r²SCAN+rVV10 run on adsorbate-free W (110) facet, surface W atom (bonded to 10 W, and to C of the adsorbate; level with the adsorbate-free surface's top heavy atom) beside intact adsorbed HCOOH, coverage 0.88 per nm² finished: shortest W–W bond length = 2.69 Å, d_max(W–W) = 3.34 Å, r(W_surf–C_ads) = 2.19 Å